Simulation summary

compound, space group, case, theory, remark, result
ScCo4Au, No. 216, -, r2SCAN, doubtful, electronic DOS in a window of about ±0.2 eV centered on the Fermi energy 0.921 states/eV per atom
Y4FeRuNi2, I4/mmm, -, PBEsol, -, electronic DOS in a window of about ±0.4 eV centered on the Fermi energy 0.690 states/eV per atom; G_Hill 45.42 GPa; Young's modulus E in the Hill approximation 118.7 GPa; maximum zone-centre phonon frequency ω_max of the modelled cell 216.9 cm-1; mixing energy relative to Y2RuNi and Y2FeNi in the P4/mmm structure 3.384 meV per atom; polycrystalline Poisson's ratio ν (Hill average) 0.307
LiCuSc2Se4, No. 121, shear strain of +3.6% between the [100] and [001] directions, r2SCAN, -, total (electronic + ionic) dielectric constant 9
Hf4PtCu, No. 123, -, BLYP, -, electronic DOS in a window of about ±0.2 eV centered on the Fermi energy 0.601 states/eV per atom
La2Ru2GeSi, No. 99, at 2 gigapascals, r2SCAN, without LO-TO splitting, highest-frequency Γ mode without LO–TO splitting 345 cm-1
Be2PN3, No. 36, -, PBEsol, -, me* 0.56 m_e
ordered Sr0.75Ca1.25As, No. 5, shear strain of +3.38% between the [010] and [001] directions, SOGGA, -, E_strain 2.203 meV per atom; τ 0.744 GPa
Ga2NP, Pmc21, -, HSE06, doubtful: it includes the strain energy of another functional's geometry, ΔHf -0.4 eV/atom
ZrNbCSi, P-3m1, -, SG4, -, atomic volume 15 Å³/atom
Ta3NbCN3, No. 6, -, LDA, -, electronic DOS in a window of about ±0.2 eV centered on the Fermi energy 0.389 states/eV per atom
RbIBr2 (rubidium dibromoiodide), No. 166, -, SevenNet-l3i5 (machine-learned potential), -, atomic volume 56 Å³/atom
BaCuScSe3, P21/m, -, PET-MAD-S 1.6 (machine-learned potential), -, G_Hill 28.78 GPa; Young's modulus E in the Hill approximation 72.00 GPa; polycrystalline Poisson's ratio ν (Hill average) 0.251; longitudinal wave velocity of the polycrystalline aggregate 4.040 km s⁻¹; polycrystalline transverse sound velocity 2.330 km s⁻¹; ΘD (elastic) 262.7 K
Rh2AgZn3, Cmmm, -, SevenNet-l3i5 (machine-learned potential), -, incompressibility 142 GPa
ScTiAl4, No. 216, -, PBEsol+DMFT, -, maximum PM-phase persistent d-shell moment 0.267 μB; maximum equal-time d-shell moment 1.678 μB; quasi-particle mass in units of the bare band mass 1.173
HfSn2S4Se2, No. 8, (001) in-plane biaxial strain of +1.2%, r2SCAN+D3(BJ), -, lattice constant a 19.57 Å; cell parameter along the b axis 3.742 Å; cell length c 6.017 Å; calculated density 5.292 g cm⁻³; average nearest-neighbor distance 2.580 Å; d_min(S–first shell) 2.525 Å
TiIr7, Fm-3m, -2% biaxial strain in the (001) plane, PET-OMat-S (machine-learned potential), -, atomic volume 14 Å³/atom
Ti3Pt2PdCu2Al, Amm2, -, PBEsol, without LO-TO splitting, highest-frequency Γ mode without LO–TO splitting 353 cm-1
Ta6C5, No. 12, -, MACE-MPA-0 (machine-learned potential), without LO-TO splitting, highest-frequency Γ mode without LO–TO splitting 685 cm-1
Zr2RuGe, No. 11, -, r2SCAN, -, calculated density 7.812 g cm⁻³; average nearest-neighbor distance 2.696 Å; lattice constant a 5.477 Å; cell parameter along the b axis 4.087 Å; cell length c 7.220 Å; β (conventional cell) 110.5 °
HfInS, No. 129, -, PBEsol, -, c-axis resistivity scaling figure of merit (ρ0λ) 36.79 10⁻¹⁶ Ω m²
ZrSn3Se8, No. 166, -, r2SCAN+rVV10, doubtful: it includes the strain energy of another functional's geometry, ΔHf -0.7 eV/atom
Ga3Al2P4Sb, No. 160, -, PBEsol, doubtful: the gap is so narrow that the bands may be crossed or inverted, calculated band gap Eg 0.0 eV
RuIn2, P4/mmm, -, LDA, -, electronic DOS in a window of about ±0.2 eV centered on the Fermi energy 0.436 states/eV per atom; mean Fermi speed 7.586 10⁵ m/s
ordered InP0.5Sb0.5, No. 160, fixed In2AsSb cell, r2SCAN, without LO-TO splitting, highest-frequency Γ mode without LO–TO splitting 293 cm-1